Computed values

β-Cu2Se / AM05 / heat of formation 0.15 eV/atom; vs observed: formation enthalpy -55 kJ/mol, or -0.19 eV/atom (α cubic)
Al2InGaO6 in R3, rhombohedral / AM05 (remark: doubtful: it includes the strain energy of another functional's geometry) / heat of formation -2.27 eV/atom
MnSb2F12 in P-1, triclinic / DFT (LDA) (remark: doubtful: it includes the strain energy of another functional's geometry) / heat of formation -2.44 eV/atom
Ir2Pt2GeSi3 in Pm, monoclinic / PET-OMat-S (machine-learned potential) / heat of formation -0.64 eV/atom